HISS gives the (110) surface of KO (space group Cmce) (7.2 Å film) a calculated smallest direct gap of 3.117 eV.
PBEsol predicts that C at the Si position in high-pressure clinoenstatite (magnesium metasilicate) (space group C2/c) (x_C = 25%) has a calculated maximum bandgap in the neighbourhood of the Fermi energy of 4.366 eV and a calculated highest occupied to lowest unoccupied eigenvalue gap of 4.366 eV. In experiments on undoped MgSiO3 (enstatite, Pbca), the band gap is 8.8 eV (300 K, normal-incidence specular reflectance).
HSE12 predicts that a Zr$_3$CoGe$_2$(001) slab (space group Pnma) (t$_{film}$ = 5.2 Å) has a density of states within about 0.2 eV of the Fermi energy of 0.435 states/eV per atom.
LAK gives a neutral native Pd interstitial in Pd$_3$AuSn$_2$Sb$_6$ (space group R$\bar{3}$) (supercell size: 24 atoms) a density of states within about 0.4 eV of the Fermi energy of 0.380 states/eV per atom.
r²SCAN gives neutral antisite vanadium on the Ni sublattice in V$_2$NiAu (space group P4/mmm) (supercell size: 32 atoms) (remark: doubtful) a net μ$_{spin}$ per cell of 6.088 μ_B.
PBEsol predicts that Cs4SSe (space group R-3m) (remark: doubtful: it relaxed to a cell whose proportions differ from the given one's by over 8%) has an incompressibility of 15 GPa.
r2SCAN+SOC predicts that the (010) surface of Nb$_2$C (diniobium carbide) (space group Pnma) (t$_{film}$ = 4.6 Å) (remark: doubtful: it includes the strain energy of another functional's geometry) has a surface energy per unit area of 3.08 J m⁻².
r²SCAN predicts that neutral antisite B on the Pt sublattice (3-fold site) in Pt$_9$Cu$_3$B$_5$ (space group P$\bar{6}$2m) (supercell size: 34 atoms) has a density of states within about 0.4 eV of the Fermi energy of 0.311 states/eV per atom.